Simulation summary

DFT (PBEsol) run on α-Ge3N4, (0001) in-plane biaxial strain of -1.6% finished: low-frequency dielectric constant = 10; vs experiment: Ge3N4 (phase not stated): static permittivity = 6.5 (film)
PBEsol+D3(BJ) run on triclinic SiPCl [P1], [001] axis strained uniaxially by +1.6% (remark: doubtful) finished: electron effective mass m* = 0.90 m0
rev-vdW-DF2 run on trigonal ordered Hf0.75Ti0.25S2 [P-3m1] (remark: doubtful: it includes the strain energy of another functional's geometry) finished: formation energy per atom = -1.7 eV atom⁻¹
PBE+SOC run on trigonal Se [P3121] finished: softest optical mode frequency at q = 0 (negative if unstable) = 85.51 cm^-1